First-principles data

At the LDA level, Li4SO3H4 (space group Pm) (remark: doubtful: it includes the strain energy of another functional's geometry) shows a mixing energy relative to LiOH and LiSH in the Ama2 structure of 33.81 meV/atom.